BaSbO2Cl(100) surface (space group No. 63), thickness t = 11.6 Å
functional: LDA
ionization potential: 5.3 eV

TaNi6Ga (space group P-6m2), neutral Ni vacancy (site 1 of 2), 24-atom cell, from the pure elements
functional: PBEsol
energy of formation: 1.8 eV

Nb2WTiO8 (space group Cmmm)
functional: PBEsol
cell volume per atom: 11 Å3/atom

MgYAuCu(110) surface (space group No. 216), thickness t = 9.5 Å
functional: mBEEF
D(E) averaged from about 0.2 eV below to about 0.2 eV above EF: 0.723 states/eV per atom

Mg2GaGe(010) surface (space group No. 11), thickness t = 7.9 Å
functional: r2SCAN+SOC
E_vac − EF: 4.2 eV

SnPtO4 (space group No. 109)
functional: LDA
calculated VBM–CBM gap: 0.7 eV

LaRuFeP2(100) surface (space group No. 119), thickness t = 7.8 Å
functional: r2SCAN
mean nearest-neighbor separation: 2.368 Å
slab thickness between the outermost nuclei: 6.072 Å
shortest interatomic distance d_min: 2.174 Å

Ag5Al2(110) surface (space group No. 139), thickness t = 10.8 Å
functional: HSE06
calculated VBM–CBM gap: 0.0 eV

HfSeTe (space group F-43m), (100) surface, 9.7 Å film
functional: LDA
remark: doubtful: it includes the strain energy of another functional's geometry
E_surf: 0.8 J/m^2

La6As2SbBi3 (space group No. 2), Te substitutional on Bi (site 2 of 2), on 1 of 9 sublattice sites
functional: HSE06
D(E) averaged from about 0.4 eV below to about 0.4 eV above EF: 0.132 states/eV per atom

HfAg, (001)-oriented film, thickness ≈ 13 Å, Ta substituted for the outermost Hf
functional: HSE06
calculated VBM–CBM gap: 0.0 eV

Ta3NbC2N2 (space group No. 25)
functional: HSE06
calculated VBM–CBM gap: 0.0 eV

SbTe (space group No. 164), Cr substitutional on Sb (site 3 of 3), on 1 of 18 sublattice sites
functional: rVV10
remark: doubtful
substitution energy: 1.8 eV

GeGaF5 (space group C2/c)
functional: LDA
electron band mass: 0.87 mₑ

Ni2CuAl(110) surface (space group No. 47), thickness t = 4.1 Å
functional: HSE12s
E_vac − EF: 4.6 eV

GeSi8C(11-20) surface (space group No. 160), thickness t = 3.7 Å
functional: optB88-vdW
EA: 4.5 eV